Simulation summary

Calculations on tetragonal CoFeLi2O4 (#119) with PET-OMat-S (machine-learned potential) yield a relative total energy (C2/m phase taken as zero) of 43.95 meV per atom.